With DFT-HSE06, we obtain for perovskite potassium magnesium hydride a theoretical least direct gap of 5.85 eV.

With r²SCAN+rVV10, we obtain for triclinic SiAs2Se5 (P-1) a theoretical least direct gap of 1.76 eV.

With DFT-r2SCAN, we obtain for Al4SiC2 (Fd-3m) a theoretical least direct gap of 1.01 eV.

With DFT-HSE06, we obtain for rhombohedral Si2OF6 (R-3) a theoretical least direct gap of 9.50 eV.

With r²SCAN+U+rVV10, we obtain for monoclinic FeWBr3Cl3 (Cc) a theoretical least direct gap of 1.42 eV.

Calculations on triclinic Fe2O(SO4)2·8H2O (P-1) with r²SCAN+U+rVV10 yield a theoretical least direct gap of 3.54 eV.

Calculations on cubic Sr3PbPoTe3 (Pm-3m) with DFT-HSE06 yield a theoretical least direct gap of 1.86 eV.

Calculations on orthorhombic Y2NiSiO6 (Pca21) with r²SCAN+U yield a theoretical least direct gap of 3.68 eV.

Calculations on orthorhombic HfSnO4 (Pca21) with r²SCAN+rVV10 yield a theoretical least direct gap of 3.64 eV.

With DFT-HSE06, we obtain for trigonal CaMn2As2 (P-3m1) a theoretical least direct gap of 2.14 eV.

With DFT-HSE06, we obtain for BeMoN2 (R3m) a theoretical least direct gap of 1.91 eV.

With DFT-HSE06, we obtain for BeCN2 (I-4m2) a theoretical least direct gap of 5.52 eV.

Calculations on PtSiO4 (Pnc2) with DFT-r2SCAN yield a theoretical least direct gap of 1.95 eV.

With DFT-r2SCAN, we obtain for SrHfSnS5 (Imma) a theoretical least direct gap of 0.26 eV.

Calculations on triclinic C26H26O2N10S14 (P-1) with HSE06+D3 yield a theoretical least direct gap of 2.03 eV and an energy above competing phases of 288 meV/atom.

With r²SCAN+U, we obtain for monoclinic Cr2VO5 (Cc) a theoretical least direct gap of 0.79 eV.

With DFT-HSE06, we obtain for tetragonal SrLa2Al2TiO9 (I4/mmm) a theoretical least direct gap of 4.53 eV, a density of 6.08 g/cm³ and an energy above competing phases of 11 meV/atom.

With DFT-HSE06, we obtain for monoclinic Ba2LaTaO6 (P21/c) a theoretical least direct gap of 5.20 eV and a theoretical band gap with spin-orbit coupling of 5.08 eV.

Calculations on triclinic Bi2CuInO6 (P-1) with HSE06+D3 yield a theoretical least direct gap of 1.24 eV and a density of 8.76 g/cm³.

Calculations on Cs3BaInSn3 (C2/c) with DFT-HSE06 yield a theoretical least direct gap of 0.63 eV and a theoretical band gap with spin-orbit coupling of 0.47 eV.

With DFT-HSE06, we obtain for tetragonal MoSiO5 (P4/n) a theoretical least direct gap of 3.88 eV.

With DFT-HSE06, we obtain for orthorhombic Rb2NiAs2 (Cmcm) a theoretical least direct gap of 1.58 eV and a theoretical band gap with spin-orbit coupling of 1.54 eV.

Calculations on ZnHfWO6 (Pbcn) with r²SCANh yield a theoretical least direct gap of 4.65 eV, a theoretical band gap with spin-orbit coupling of 4.53 eV, a density of 8.49 g/cm³ and an energy above competing phases of 26 meV/atom.

With r²SCAN+rVV10, we obtain for tetragonal GeSiS (P4/mmm) a theoretical least direct gap of 0.49 eV.